{"compound": "graphite (C)", "space_group": "P6_3/mmc, #194", "method": "rev-vdW-DF2", "C44 [GPa]": 3.67, "Poisson's ratio (Voigt–Reuss–Hill average)": 0.211, "expt.": "C44 4 GPa (graphite, velocity of sound), Poisson's ratio 0.31 (graphite, polycrystal, 298 K, isotropic graphite, extrapolated to zero porosity)"}
{"compound": "trigonal Ga2Al2Ca", "space_group": "P-3m1, #164", "method": "PET-OMAD-S (machine-learned potential)", "C44 [GPa]": 34.05, "Poisson's ratio (Voigt–Reuss–Hill average)": 0.340, "polycrystalline longitudinal elastic wave velocity v_l [km/s]": 4.431, "shear sound speed (polycrystalline) [km/s]": 2.180, "θ_D^el [K]": 261.1}